DFT results

Q: What does r²SCAN+D3(BJ)-ATM give for the Sr2Pd(1 0 0) surface in I4/mcm (14.9 Å slab)?
A: The surface energy σ is 0.46 J m⁻².

Task: estimate the GGA-PBEsol result for cubic antiperovskite Sr3SnO.
Answer: mean atomic volume 26.5 Å³/atom

Task: estimate the HISS result for Cd at the Al position in Sr3Ga2Al2 in C2/m (1 of 8 replaced).
Answer: DOS near E_F (about ±0.4 eV) 0.470 states/eV per atom

Task: estimate the HSE12s result for PdAu3In2 in C2/m.
Answer: computed VBM–CBM gap 0.00 eV

Task: estimate the HSE06 result for Ag at the Zn position (site 5 of 7) in MgHfZn11 in P-1 (1 of 22 replaced).
Answer: DOS near E_F (about ±0.4 eV) 0.208 states/eV per atom

Task: estimate the r²SCAN result for the MgTaIr2(1 1 0) surface in P4/mmm (4.2 Å slab).
Answer: surface energy σ 2.11 J m⁻²

Q: What does HSE06 give for Co substituting for Hg in HgTe in P3221 (1 in 12)?
A: The computed max. energy gap near E_F is 1.267 eV, the computed energy separation between the highest filled and lowest empty states is 1.267 eV, the net μ_spin per cell is 3 μB and the highest spin magnetic moment among all atomic sites is 2.601 μB.
When undoped HgTe (phase not stated) is measured, the band gap is 0.0 eV (zero-gap material).

Q: What does mBEEF give for Hf2NbSnS8 in P2/m?
A: The DOS near E_F (about ±0.4 eV) is 0.269 states/eV per atom.